{"formula": "Ce2Ru2Al", "case": "(010)-oriented film, film thickness ~10 Å", "xc": "r2SCAN", "DOS near EF (about ±0.2 eV) [states/eV per atom]": 2.402}
{"formula": "BaInP", "case": "(100)-oriented film, ~8 Å thick, indexed on the ordered crystal's axes, outermost Ba replaced by Sr", "xc": "WC", "remark": "doubtful", "DOS near EF (about ±0.2 eV) [states/eV per atom]": 0.312}
{"formula": "Zr3NbN4(11-20)", "sg": "R-3m", "case": "t_film = 4.8 Å", "xc": "r²SCAN+rVV10", "DOS near EF (about ±0.2 eV) [states/eV per atom]": 0.642}
{"formula": "Ta5Sn", "sg": "Cmmm", "case": "(010) surface, 6.8 Å film", "xc": "HSE06", "DOS near EF (about ±0.2 eV) [states/eV per atom]": 1.043}
{"formula": "TiSnSe4", "sg": "C2/m", "case": "sheet, 2 layers", "xc": "vdW-DF-C09", "DOS near EF (about ±0.2 eV) [states/eV per atom]": 0.256}
{"formula": "Sc5AsSe4(100)", "sg": "Immm", "case": "t_film = 5.7 Å", "xc": "rev-vdW-DF2", "DOS near EF (about ±0.2 eV) [states/eV per atom]": 0.546}
{"formula": "Sc4C2F3", "sg": "P-3m1", "xc": "HSE06+D3(BJ)", "DOS near EF (about ±0.2 eV) [states/eV per atom]": 0.262}
{"formula": "BaSr", "sg": "Fd-3m", "xc": "r2SCAN", "DOS near EF (about ±0.2 eV) [states/eV per atom]": 1.519, "mean magnitude of the group velocity on the Fermi surface [10⁵ m/s]": 2.388}
{"formula": "ZnMoN2(11-20)", "sg": "P6_3mc", "case": "t_film = 5.8 Å", "xc": "optB88-vdW", "DOS near EF (about ±0.2 eV) [states/eV per atom]": 0.384}
{"formula": "CaCuIn2", "sg": "Cmcm", "xc": "r2SCAN", "DOS near EF (about ±0.2 eV) [states/eV per atom]": 0.307}
{"formula": "CaBe2Ge2-type ThCo2P2(100)", "case": "t_film = 6.0 Å", "xc": "r2SCAN", "DOS near EF (about ±0.2 eV) [states/eV per atom]": 0.656, "spin polarization near EF [%]": 1.68, "maximum atom-resolved spin moment [μ_B]": 0.339}
{"formula": "Hf5ZrCo4(110)", "sg": "P4/mmm", "case": "t_film = 4.4 Å", "xc": "PBEsol", "DOS near EF (about ±0.2 eV) [states/eV per atom]": 0.925, "maximum atom-resolved spin moment [μ_B]": 0.000}
{"formula": "SrRhZn(110)", "sg": "Pnma", "case": "t_film = 7.7 Å", "xc": "HSE06", "DOS near EF (about ±0.2 eV) [states/eV per atom]": 0.406}
{"formula": "CaFeCoC2", "sg": "I-4m2", "case": "(100) surface, 10.2 Å film", "xc": "HSE06", "DOS near EF (about ±0.2 eV) [states/eV per atom]": 0.297}
{"formula": "NbW", "sg": "Cmmm", "xc": "rMS-RPBEl", "DOS near EF (about ±0.2 eV) [states/eV per atom]": 0.631, "mean magnitude of the group velocity on the Fermi surface [10⁵ m/s]": 7.439}
{"formula": "TaMn", "sg": "Pm-3m", "xc": "r2SCAN", "DOS near EF (about ±0.2 eV) [states/eV per atom]": 0.219, "mean magnitude of the group velocity on the Fermi surface [10⁵ m/s]": 7.182}
{"formula": "Ba2Cd(110)", "sg": "I4/mmm", "case": "t_film = 17.8 Å", "xc": "PBEsol+SOC", "DOS near EF (about ±0.2 eV) [states/eV per atom]": 1.111}
{"formula": "Cu2Ni3Sn2(010)", "sg": "Cm", "case": "t_film = 5.8 Å", "xc": "r2SCAN", "DOS near EF (about ±0.2 eV) [states/eV per atom]": 0.555}
{"formula": "Y5RhPd4(110)", "sg": "P4/mmm", "case": "t_film = 7.3 Å", "xc": "HSE06", "DOS near EF (about ±0.2 eV) [states/eV per atom]": 0.496}
{"formula": "HfNb2Mo(110)", "sg": "P4/mmm", "case": "t_film = 9.1 Å", "xc": "HSE06", "DOS near EF (about ±0.2 eV) [states/eV per atom]": 0.679}
{"formula": "W4Mo3(001)", "sg": "C2/m", "case": "t_film = 5.2 Å", "xc": "BEEF-vdW", "DOS near EF (about ±0.2 eV) [states/eV per atom]": 1.194}
{"formula": "Ta3Mo", "sg": "Imma", "xc": "r2SCAN", "DOS near EF (about ±0.2 eV) [states/eV per atom]": 0.980}
{"formula": "Ti2Co3Ge", "sg": "P63/mmc", "case": "(10-10) surface, 4.2 Å film", "xc": "r2SCAN", "DOS near EF (about ±0.2 eV) [states/eV per atom]": 1.071}
{"formula": "WTi2VC4", "case": "(11-20)-oriented film, ~8 Å thick, outermost Ti replaced by Hf", "xc": "r2SCAN", "DOS near EF (about ±0.2 eV) [states/eV per atom]": 0.318}